Compound & Symmetry & System & Method & Remark & Result \\
\hline
WNaCs$_{2}$F$_{6}$ & Fm$\bar{3}$m & barium-on-cesium substitution, 1 in 6 & r²SCAN & - & substitution energy E$_{sub}$ -0.90 eV \\
AuLiP$_{2}$ (010) & C2/m & 11.3 Å film & HSEsol & - & computed band gap 0.00 eV \\
ordered Cd$_{0.4}$Hg$_{0.4}$Zn$_{0.2}$S (010) & Cm & 8.1 Å film & optB88-vdW & - & valence band maximum below the vacuum level 5.89 eV \\
InRh$_{4}$Mg$_{5}$ & P4/mmm & neutral magnesium interstitial, 40-atom cell, from the pure elements & BEEF-vdW & doubtful: it includes the strain energy of another functional's geometry & formation energy 3.65 eV \\
InAgSr$_{3}$ (001) & Cmcm & 11.3 Å film & r2SCAN+D3(BJ)-ATM & - & work function 2.91 eV \\
Ba2PdGa2 & C2/m & - & TM & doubtful: it includes the strain energy of another functional's geometry & ΔE$_{f}$ -0.46 eV atom⁻¹ \\
MnAg$_{2}$MgO$_{4}$ & P2/m & - & TASK & - & largest atomic spin magnetic moment 3.190 μ_B \\
Ga$_{2}$Ir$_{2}$LaSr (11$\bar{2}$0) & P$\bar{3}$m1 & 8.6 Å film & r2SCAN+rVV10+SOC & - & work function 3.11 eV \\
PtB (platinum monoboride) & P$\bar{3}$m1 & (11$\bar{2}$0) slab, 9.2 Å film & HSE & - & work function 5.12 eV \\
CsGaBr$_{4}$ (cesium tetrabromogallate) & Pnma & - & r²SCAN & - & computed band gap 4.03 eV \\
Sn$_{4}$Pt$_{2}$Mn & R$\bar{3}$m & - & GGA-PBEsol & - & volume per atom 20.9 Å3/atom \\
wolframite indium tantalate (001) & - & 5.2 Å film & HSEsol & - & electron affinity 3.73 eV \\